With LAK on r²SCAN geometries, we obtain for an In atom (bonded to 4 O; 3.59 Å from the defect) at an O vacancy holding one H (charge +1; as H on metal; the missing O was bonded to 2 In and 1 Ga; nearest metals Ga at 1.7 Å, In at 2.1 Å, Zn at 3.3 Å, In at 3.4 Å and In at 3.6 Å) in low-density non-crystalline InGaZnO4 (mass density 4.75 g/cm³) (remark: such values missed their lab check, which had only other elements; a learned potential made the glass; includes a lasting rearrangement of the glass) a C_Q (e²qQ/h) of ¹¹⁵In of -194 MHz.